crystal  symmetry  case  method  remark  adsorption energy ΔE_ads of CH4 dissociated into neighboring fragments, calculated with r2SCAN [eV]
rhombohedral La6Th2Ru13Os3  R-3m, rhombohedral  (02-21) surface  DFT-r2SCAN  on (02−21), C next to La and Ru, H to Ru and Th  -1.10
trigonal Y6Zr3NbSn6  P312, trigonal  (10-10) surface  DFT-r2SCAN  on the Y side of (10−10), next to Y and Zr  -0.84